## AuPdLa (#63)
r²SCAN results
volume: 23.0 Å³/atom